Computed values

Crystal	Space group	Theory	Result
Tl2BiSbSe4	Imma	r²SCAN+rVV10	interband part of Im ε(ω) at a photon energy of 3 eV 27; interband part of Im ε(ω) at a photon energy of 5 eV 3.7
Pt5SiBi	P4/mmm	DFT-r2SCAN	interband part of Im ε(ω) at a photon energy of 0.5 eV 56; interband part of Im ε(ω) at a photon energy of 0.75 eV 38; interband part of Im ε(ω) at a photon energy of 1 eV 35; interband part of Im ε(ω) at a photon energy of 1.25 eV 41; interband part of Im ε(ω) at a photon energy of 1.5 eV 40; interband part of Im ε(ω) at a photon energy of 2 eV 34